At the HSE06 on r2SCAN geometries level, 3C-SiC (F-43m) with Mn on 3.12% of the Si sites (1.5×10²¹ cm⁻³) (periodic array of neutral dopants, at the undoped r2SCAN lattice, no spin-orbit coupling) (remark: not checked against measurements) shows a theoretical average energy of the lowest majority-spin dopant band in the gap above the VB edge of 1.49 eV, a theoretical lower band edge of the lowest impurity band in the majority-spin channel inside the gap, above the valence-band top of 1.49 eV, a theoretical upper edge of the lowest majority-spin in-gap impurity band above the VBM of 1.84 eV, an electron filling of the lowest-lying majority-spin impurity band within the bandgap of 100 %, a PDOS weight on Mn of the lowest majority-spin in-gap impurity state of 44 % and a fraction on the neighbours of Mn of the lowest majority-spin impurity band in the gap of 29 %.